DFT results

K₂NaScI₆ (R3) | r2SCAN+rVV10 | mean Bader charge on potassium atoms 0.85 e | mean Bader charge on sodium atoms 0.86 e | mean Bader charge on scandium atoms 1.83 e | mean Bader charge on iodine atoms -0.73 e
Y5Co2Rh (I4/mcm) | DFT-r2SCAN | Y 4d electron count per atom (filled states) 2.1 | occupied Y 4d band center relative to the Fermi level -1.75 eV | Co 3d electron count per atom (filled states) 7.9 | occupied Co 3d band center relative to the Fermi level -1.86 eV | Rh 4d electron count per atom (filled states) 8.5 | occupied Rh 4d band center relative to the Fermi level -2.39 eV
Sc₆Ge₂AsS₃ (C2/m) | DFT-r2SCAN | reflectance at a wavelength of 450 nm 36 % | reflectance at a wavelength of 550 nm 41 % | reflectance at a wavelength of 633 nm 42 % | reflectance at a wavelength of 650 nm 42 %
YIr₂Ga₂ (I4/mmm) | DFT-r2SCAN | reflectance at a wavelength of 450 nm 46 % | reflectance at a wavelength of 550 nm 52 % | reflectance at a wavelength of 633 nm 52 % | reflectance at a wavelength of 650 nm 52 %
PdPtBi₂ (P-3m1) | DFT-r2SCAN | L* 85 | color coordinate a* 1 | CIELAB b* (+ yellow, − blue) 7 | CIELAB chroma C* 7
HfPd₂Zn (P4/mmm) | DFT-r2SCAN | L* 73 | color coordinate a* -2 | CIELAB b* (+ yellow, − blue) 6 | CIELAB chroma C* 6
La₅PtGa₂ (Pbam) | DFT-r2SCAN | real dielectric function ε_1(633 nm) -5.9 | imaginary relative permittivity (2nk) at 633 nm 20
Lu6MoSb2 (P-62m) | r2SCAN+rVV10 | Sb quadrupolar coupling constant C_Q (absolute value) 0.583 MHz | highest nuclear quadrupole resonance frequency of antimony 0.175 MHz